With DFT-r2SCAN, we obtain for Nb_i diffusion in TaSi2 in P6_222 (remark: not checked against measurements) a diffusion barrier along [001] of 1.09 eV, a barrier to long-range 3D migration of 1.18 eV and a dissolution energy of Nb at the rate-limiting saddle point (reference: bulk niobium) of 6.44 eV.
Calculations on Mg migration by the vacancy mechanism in ZrB2 in P6/mmm (on Zr's site, paired with a vacancy of Zr) with DFT-r2SCAN (remark: not checked against measurements; activation energies built on it missed their lab check) yield a migration barrier within the (001) plane of 5.23 eV, an upper bound on the barrier to 3D long-range migration, Em of 8.31 eV and an energy of the highest solute–vacancy exchange transition state above the lowest-energy solute–vacancy pair of 2.21 eV.
With DFT-PBEsol, we obtain for transport of a substitutional Ag atom with an accompanying vacancy on the Ru sublattice along the Σ3 (112)[1-10] symmetric tilt grain boundary of CsCl-prototype RuAl (remark: not checked against measurements) a migration energy barrier in the [1-10] direction of 2.57 eV.
With DFT-r2SCAN, we obtain for vacancy-mediated migration of Sn in AlTi2N in P6_3/mmc (replacing aluminum, with an aluminum-site vacancy as its partner) (remark: not checked against measurements; activation energies built on it missed their lab check) a migration barrier within the (001) plane of 0.77 eV and an energy of the highest solute–vacancy exchange transition state above the lowest-energy solute–vacancy pair of 0.61 eV.
Calculations on vacancy-mediated migration of Be in Ni2Si in Pnma (at a Ni lattice site with a paired Ni vacancy, cell axes ordered b < a < c) with RPBE on r2SCAN geometries (remark: not checked against measurements; activation energies built on it missed their lab check) yield a diffusion barrier along [010] of 0.99 eV, an upper limit of the migration energy within the (001) plane of 1.23 eV, an upper bound on the barrier to 3D long-range migration, Em of 1.24 eV and an energy of the highest solute–vacancy exchange transition state above the lowest-energy solute–vacancy pair of 0.99 eV.
Calculations on a vacant Si site on the Si-terminated (101) facet of LaSi2 (structure type ThSi2) (surface reconstruction not considered) with DFT-PBEsol (remark: the same calculation in r2SCAN missed its lab check on pure metals' adatoms; its lowest form is 2 × Si vacancy plus Si adatom; a lower path may exist; a lower form of the defect may exist; may not be converged with the cell's size; another, rearranged cut of this plane is lower; this ideal face wouldn't be stable in equilibrium) yield a migration energy Em for motion across [010] of 2.34 eV and a saddle-point energy for hopping across [010], referenced to the unreconstructed defect of 1.83 eV.
Calculations on vacancy-mediated migration of Be in HfB2 in P6/mmm (replacing hafnium, with a hafnium-site vacancy as its partner) with PBEsol on r2SCAN geometries (remark: not checked against measurements; activation energies built on it missed their lab check) yield a migration barrier within the (001) plane of 4.89 eV and an energy of the highest solute–vacancy exchange transition state above the lowest-energy solute–vacancy pair of 4.89 eV.
With RPBE, we obtain for diffusion of the pair of substitutional W and a vacancy on Ti sites along the (131) twin boundary in C54 TiSi2 (axes labelled shortest to longest as a, b, c) (remark: not checked against measurements; a lower path may exist) a migration energy barrier in the [10-1] direction of 4.53 eV, a migration barrier along the easiest direction, referenced to bulk of -0.65 eV and a migration barrier in the easiest direction minus the bulk's, plus the segregation energy of -1.66 eV.